Within GGA-PBEsol, interstitial boron at the coincidence interface joining the (110) face of tetragonal MoSi2 to the nitrogen-terminated (0001) face of TaN in the WC structure (0.71 nm² of interface per solute atom, surface cell ratio 4:9, relative rotation 0.1°, residual TaN strain 2.8% / 2.5%) (remark: not checked against measurements; an idealized interface, with no sites tried inside the TaN) is found to have a segregation energy at the most stable site, relative to an interstitial site in bulk MoSi2 (negative = favourable) of -2.64 eV.
A surface O atom (bonded to 2 Ga, and to Zr of the adsorbate; 1.6 Å below the adsorbate-free surface's top heavy atom) beside the adsorbed product of the step O-H* + Zr(NMe2)4 → O-Zr(NMe2)3* + HNMe2 on hydroxylated β-Ga2O3(010) surface with 5.8 terminal and 5.8 bridging OH groups per nm² (surface concentration Γ = 0.73 nm⁻²) was studied in HSE06 ΔSCF on r²SCAN+rVV10 geometries (remark: its lab check passed, but had no case like this; the product may have lower forms), where its BE(O 1s) relative to E_vac of the surface prior to adsorption (single-line experimental calibration) equals 535.03 eV and its XPS chemical shift of O 1s from the substrate component equals -0.72 eV.
the gas-phase dissociative ionization e⁻ + InMe2(NMe3) → InMe(NMe3)⁺ + CH3 + 2 e⁻ was studied in CCSD(T)//ωB97X-D3(BJ) (remark: not checked against measurements), where its 0 K thermochemical threshold energy equals 7.72 eV.
the formation of SiH3SiH2SiH2* and H* from Si3H8* on the Co/Si-terminated CoSi(100) slab with CO preadsorbed at a surface density of 3.4 nm⁻² (in-plane cell area 1.17 nm²) was studied in harmonic transition-state theory on optB88-vdW//rev-vdW-DF2 (remark: the same calculation in rev-vdW-DF2 missed its lab check on clean surfaces' barriers; it may split as it lands), where its log10(k1/s⁻¹), forward step, T = 200 °C equals 12.0, its log10(k1/s⁻¹), forward step, T = 300 °C equals 12.4 and its log10(k1/s⁻¹), forward step, T = 400 °C equals 12.6.
Within rev-vdW-DF2 on r²SCAN+rVV10 geometries, one Ne atom in amorphous GeS2 (at one cell's bottleneck, centred 2.5 Å from the nearest atom of the undisturbed glass, closest contact Ne to S 2.80 Å) (remark: not checked against measurements; a learned potential made the glass; the top is approximate, as no saddle converged) is found to have an overall permeation barrier along the optimal minimum-energy path (MEP) through the glass, referenced to the isolated gas species of 0.40 eV and a diffusion energy barrier ΔE_diff (top of the easiest pathway through the glass, with the lowest-energy site as zero) of 0.48 eV.
Cr replacing Zr (CrZr) in monoclinic ZrO2 (P21/c, No. 14) (charge -1, spin 3/2, about C1 symmetry, nucleus: O with 1 Cr at 2.09 Å and 3 Zr at 2.15 to 2.26 Å, 2.09 Å from the atom with the most spin) was studied in HSE, where its p contribution to the site's PAW-sphere spin magnetisation equals -0.007 electrons.
Within BEEF-vdW on rescaled rev-vdW-DF2 geometries, hydrogen interstitial in the subsurface region of NiAl(100) (Al-terminated) (1.5 H/nm², most stable site at depth ≤ 2.15 Å) (remark: the same calculation in rev-vdW-DF2 missed its lab check on pure metals; the clean slab may be magnetic) is found to have a hydrogen absorption energy E_abs referenced to gas-phase 1/2 H2 (negative values are exothermic) of 0.98 eV.
Within CCSD(T)//ωB97X-D3(BJ), the gas-phase dissociative electron attachment e⁻ + GeMe3(NHMe) → GeMe2(NHMe) + CH3⁻ (remark: not checked against measurements) is found to have a 0 K thermochemical threshold energy of 3.30 eV.